Simulation summary

We ran ωB97M-V/SMD//B3LYP-D4 on the first transition state in the aqueous oxidation of the Si-Si bond of Si(SiH3)2(OH)-SiH3 (a cluster model of silicon) by H2O2 with F⁻ (3 further explicit waters, etchant at 1 mol/L, its parts already together, multistep oxidation; at this point: Si-O forms and H transfer) and found that its Si(central)–Si(leaving) Wiberg index is 0.93, its charge of the central Si in Knizia's intrinsic atomic orbital scheme is 0.47 e and its leaving Si atom charge (IAO) is 0.47 e.